DFT results

| Crystal | Space group | Case | Functional | Result |
|---|---|---|---|---|
| ordered Ta0.5Nb0.5As0.5P0.5(11-20) surface | P3m1 | film thickness 5.1 Å | DFT-PBE | E_surf 1.94 J/m2 |
| Pt2GeSi | Pmc21 | (010) surface, 6.0 Å film | rev-vdW-DF2 | electron work function 4.96 eV |